Simulation summary

Within CCSD(T)//ωB97X-D3(BJ), the reaction AlCl(OH₂)(g) + e⁻ → AlCl⁻(g) + H₂O⁺(g) + e⁻ (remark: not checked against measurements) is found to have a thermochemical threshold energy at 0 K of 12.68 eV.

Br⁻ production by DEA to gas-phase WOBr₄ with WOBr₃ as the neutral fragment was studied in ωB97M-V//ωB97X-D3(BJ) (remark: not checked against measurements), where its thermochemical threshold energy at 0 K equals -1.37 eV.